DFT results

We ran DFT (PBEsol) on ScGaAlN3 (P3m1) and found that its low-frequency dielectric constant is 37.4.

When ScInYN3 (No. 156) is calculated with DFT (PBEsol), the low-frequency dielectric constant is 45.4.

When LiGaSe2 (I-42d) is calculated with DFT (PBEsol), the low-frequency dielectric constant is 8.7.

We ran DFT (PBEsol) on ordered Sc0.5Al0.5N (No. 115) (fixed GaAlN2 cell) and found that its low-frequency dielectric constant is 10.0.